DFT results

A (111) film of Cu (about 10 Å thick, with Ag for the outermost Cu) was studied in PBEsol, where its calculated energy band gap equals 0.00 eV.
Within LDA, a freestanding sheet of monoclinic ordered Hf0.5Ti0.5SSe (Pm) (3 layers) is found to have a work function Φ of 5.70 eV.
Within PET-OMAD-S (machine-learned potential), hexagonal Mg2AsBr (P-6m2) is found to have an average volume per atom of 25.6 Å3/atom.
Within r2SCAN, Zr3Si3N8 (R3) is found to have a hole effective mass (harmonic mean over directions) of 1.537 m_0.
Within PBE, a (110) slab of B1 PbS (8.5 Å film) is found to have a surface formation energy of 0.24 J/m2.
Within PBE, monoclinic Sn2Si2GeC3 (Cm) is found to have an avg. distance from Ge to its 4 NNs of 2.386 Å and an avg. distance from C to its 4 NNs of 2.000 Å.
A (010) slab of M'-YTaO4 (5.5 Å film) was studied in LDA, where its E_vac − E_CBM equals 3.28 eV.
Within LAK, orthorhombic cobalt palladium nickel silicide CoPdNi4Si12 (Cmmm) is found to have a calculated energy band gap of 0.00 eV.
Within HSE06, a (11-20) slab of rhombohedral sodium bismuth sulfide NaBiS2 (R-3m) (6.1 Å film) is found to have an E_vac − E_CBM of 3.90 eV.
A (100) slab of monoclinic ordered Sc0.8In0.2N (C2/m) (18.4 Å film) was studied in PET-MAD-S 1.6 (machine-learned potential), where its surface formation energy equals 3.49 J/m2.
Within PBE, monoclinic ordered Hf0.5Ti0.5MoC2 (C2/m) is found to have a calculated energy band gap of 0.00 eV.
Within PBE0, ScGaN2 (R-3m) is found to have a calculated maximum bandgap in the neighbourhood of the Fermi energy of 3.419 eV and a calculated E_LUMO − E_HOMO of 3.419 eV.
tetragonal Ga3NAs2 (I-4m2) was studied in PET-OMat-S (machine-learned potential), where its average volume per atom equals 19.1 Å3/atom.
A freestanding sheet of monoclinic tantalum tin selenide TaSnSe4 (P2/m) (1 layer) was studied in PET-OMat-S (machine-learned potential) (remark: doubtful: it includes the strain energy of another functional's geometry), where its cleaving energy equals -0.07 J/m2.
Within r2SCAN+rVV10, a freestanding sheet of orthorhombic CrI2 (4 layers) (remark: doubtful) is found to have an ionization potential (IP) of 4.79 eV.
Within PBE+D3(BJ), a freestanding sheet of trigonal HfSeTe (P3m1) (2 layers) (remark: doubtful) is found to have a work function Φ of 4.83 eV.
Within SevenNet-l3i5 (machine-learned potential), rhombohedral ordered SnSi1.5Ge1.5C (R3m) (remark: doubtful: it relaxed to a cell whose proportions differ from the given one's by over 8%; without LO-TO splitting) is found to have a highest-frequency Γ mode without LO–TO splitting of 823 cm-1.
A neutral Si monovacancy (next to 3 Si and 1 Sn) in rhombohedral ordered Sn0.25Si0.75 (R3m) (28-atom cell) was studied in r2SCAN, where its average outward relaxation of the first-neighbor shell around the defect equals -0.469 Å and its greatest distance moved by any host atom equals 2.166 Å.
Zn substituting for Ga (site 7 of 8) in Ga2TeSe (P3m1) (3.12% Zn) was studied in PBE+D3(BJ), where its unit cell dimension a equals 3.941 Å, its c equals 32.13 Å, its average nearest-neighbor distance at the 4-coordinate dopant site equals 2.561 Å and its relative variation of the volume per atom equals -0.727 %.
A (0001) slab of ilmenite ZnSnO3 (9.5 Å film) was studied in PBE, where its average distance from each atom to its closest neighbor equals 1.997 Å, its slab thickness d between the centres of the outermost atoms equals 7.441 Å and its shortest interatomic contact equals 1.910 Å.
tetragonal beryllium zinc oxide BeZnO2 (I-42d) was studied in CHGNet 0.3.0 (machine-learned potential), where its average volume per atom equals 9.3 Å3/atom.
Within PBEsol, Ga5AlPN2As3 (Pm) is found to have a polycrystalline P-wave velocity of 5.498 km/s, a polycrystalline transverse sound velocity of 3.037 km/s and a θ_D from elastic constants of 384.3 K.
Within r2SCAN, Mo substituting for Fe in bcc Fe (Im-3m) (1 in 32) (remark: doubtful) is found to have a density of states N(E) averaged over approximately E_F ± 0.4 eV of 0.758 states/eV per atom, a degree of spin polarisation around E_F of -48.49 %, a net μ_spin per cell of 78.01 Bohr magnetons and a maximum local spin moment of 2.699 Bohr magnetons.
Within MACE-MPA-0 (machine-learned potential), a (11-20) slab of aluminum nitride AlN (7.8 Å film) is found to have a surface formation energy of 2.13 J/m2.